Calculated properties

Crystal & Symmetry & Method & States at the Fermi level [per eV per atom] \\
\hline
Mg6AuIn3 & P21/m & r²SCAN & 0.35 \\
Mg$_{2}$MnPd$_{6}$ & No. 136 & r²SCAN & 0.34 \\
Fe$_{6}$IrRh & No. 123 & r²SCAN & 0.31 \\
DyMg$_{3}$ & No. 225 & r²SCAN & 0.46 \\
In$_{2}$Se$_{4}$Sn & No. 12 & r²SCAN+rVV10 & 0.038 \\
Tl6Te3S & C2/m & r²SCAN+rVV10 & 0.030 \\
Y8Ni2Ru & C2/m & r²SCAN & 0.93 \\
Co$_{4}$CrHf & No. 216 & r²SCAN & 1.23 \\
Ir$_{8}$Ni$_{2}$V & No. 12 & r²SCAN & 0.91 \\
Mn$_{2}$PdPt & No. 139 & r²SCAN & 0.10 \\
IrSr$_{4}$Zn$_{3}$ & No. 25 & r²SCAN & 0.62 \\
AuSn$_{2}$ & No. 58 & r²SCAN & 0.31 \\
Fe$_{3}$MnP$_{2}$ & No. 26 & r²SCAN & 0.55 \\
Sc3RhAl3Si2 & P-62m & r²SCAN & 0.31 \\
Ga$_{6}$Pt$_{3}$Y & No. 11 & r²SCAN & 0.31 \\
GaMg$_{2}$Ni$_{2}$ & No. 71 & r²SCAN & 0.44 \\
Pd$_{3}$Pt$_{3}$Ti$_{2}$ & No. 194 & r²SCAN & 0.23 \\
B$_{2}$Ru$_{2}$Si & No. 139 & r²SCAN & 0.17 \\
Pd$_{2}$Y$_{3}$Zn & No. 123 & r²SCAN & 0.62 \\
Cu$_{5}$LaSc$_{4}$ & No. 123 & r²SCAN & 0.64 \\
BaAu2In3 & C2/m & r²SCAN & 0.37 \\
PrFeSb3 & Pbcm & r²SCAN & 0.38 \\
InPd$_{2}$Pt$_{8}$ & No. 12 & r²SCAN & 1.22 \\
Ge$_{3}$SiZr$_{5}$ & No. 193 & r²SCAN & 0.44 \\